First-principles data

vdW-DF-cx run on hexagonal TaSn in P6₃/mmc (remark: doubtful) finished: ⟨vF⟩ = 2.932 10⁵ m/s